Compound & System & Functional & Shortest N-Co bond length between adsorbate and surface [Å] \\
\hline
tBuNH2 adsorbed on bare Co(0001) & coverage 1.19 per nm², intact & rev-vdW-DF2 & 2.11 \\